Calculated properties

rhombohedral SnZrS2 [R-3m], at 2 GPa
functional: MACE-MPA-0 (machine-learned potential)
volume: 21.5 Å³/atom

monoclinic IrPtGeSi [P2_1/m], -4.5% uniaxial strain along [010]
functional: DFT (PBEsol)
longest distance from Pt to its first shell of neighbours: 2.830 Å
mean transverse strain: 1.502 %

C14 Laves phase TiFe2, -4.5% biaxial strain in the (0001) plane, other dimensions held
functional: AM05
magnetic moment: 0.23 μB/atom

monoclinic ZrGeSi2O8 [C2]
functional: HSE06@PBE
calculated smallest direct gap: 6.342 eV